{"formula": "monoclinic Mg2SiGeO6", "sg": "Cm", "xc": "DFT (PBEsol)", "mean distance from Si to its nearest neighbour [Å]": 1.634, "mean distance from Ge to its nearest neighbour [Å]": 1.726}